Simulation summary

compound; symmetry; case; theory; result
LuMgNi4Sn2; #166; -; r2SCAN meta-GGA; magnetic moment 0.00 μB per atom
Re2RuB2; #194; nonmagnetic calculation; r2SCAN meta-GGA; formation energy -0.27 eV per atom